Calculated properties

Task: estimate the vdW-DF2 result for Ti2InGe (P4/mmm).
Answer: lowest optical phonon frequency at Γ (imaginary shown as negative) 78.31 1/cm

Task: estimate the DFT (PBEsol) result for Nb₃VSi₂Sn₂ (P6̄m2).
Answer: lowest optical phonon frequency at Γ (imaginary shown as negative) 54.90 1/cm

Task: estimate the DFT (PBEsol) result for SrGaTaSe5 (C2/c).
Answer: lowest optical phonon frequency at Γ (imaginary shown as negative) -94.47 1/cm

Task: estimate the PET-OMat-S (machine-learned potential) result for Sb₃Al₂N₃P₂ (Cm).
Answer: lowest optical phonon frequency at Γ (imaginary shown as negative) 44.83 1/cm

Task: estimate the EAM (force field) result for Co₂Pt₂Cu₃ (R3m).
Answer: lowest optical phonon frequency at Γ (imaginary shown as negative) 35.88 1/cm

Q: What does DFT (PBEsol) give for TiTaFeRh (F4̄3m)?
A: The lowest optical phonon frequency at Γ (imaginary shown as negative) is 160.2 1/cm.

Task: estimate the MACE-MPA-0 (machine-learned potential) result for LaAuPb (P6₃mc) (+1.5% shear deformation between [11̄00] and [0001]).
Answer: lowest optical phonon frequency at Γ (imaginary shown as negative) 47.85 1/cm

Q: What does DFT (PBEsol) give for Ca₂Pd₄AgSb₃ (P4̄m2)?
A: The lowest optical phonon frequency at Γ (imaginary shown as negative) is 24.44 1/cm.